Formula	Space group	Functional	Result
ScPt3B	P4mm	r²SCAN	energy above competing phases 22 meV/atom; states at Fermi level 0.22 per eV per atom
MoB2P4	P6_3mc	r²SCAN	energy above competing phases 35 meV/atom
caustic soda (NaOH)	P2_1	r²SCAN+rVV10	energy above competing phases -143 meV/atom
Ca2TiS4	Cmm2	r²SCAN	energy above competing phases 51 meV/atom
Pt2Ga2Ge	P6_3/mmc	r²SCAN	energy above competing phases 16 meV/atom; states at Fermi level 0.24 per eV per atom
NiThN2	I4/mcm	r²SCAN	energy above competing phases 11 meV/atom; states at Fermi level 0.23 per eV per atom
CdZnGeO4	I212121	r²SCAN	energy above competing phases 43 meV/atom
La3Rh4As4	Pmmm	r²SCAN	energy above competing phases 15 meV/atom; states at Fermi level 0.29 per eV per atom
Th2Os2Pb	Cmmm	r²SCAN	energy above competing phases 56 meV/atom; states at Fermi level 0.87 per eV per atom
ZrPdAu	P4/mmm	r²SCAN+rVV10	energy above competing phases 23 meV/atom; states at Fermi level 0.43 per eV per atom
NaBaH3	Imma	r²SCAN	energy above competing phases 24 meV/atom
Ba3Te2O9	P6_3/mmc	r²SCAN	energy above competing phases -13 meV/atom